orthorhombic tridymite (SiO$_2$) (C222$_1$, orthorhombic) was studied in MACE-MPA-0 (machine-learned potential), where its heat of formation equals -3.0 eV atom⁻¹. Measurements on SiO2 (low quartz (α-quartz), P3121) find a formation enthalpy of -910.9 kJ/mol (298 K).